MoOF (P3m1) was studied in HSE, where its magnitude of the largest Mo magnetic moment within atomic spheres equals 1.72 μ_B.

Within HSE, CrGaO6V2 (R3) is found to have a magnitude of the largest Cr magnetic moment within atomic spheres of 2.40 μ_B and a magnitude of the largest V magnetic moment within atomic spheres of 1.54 μ_B.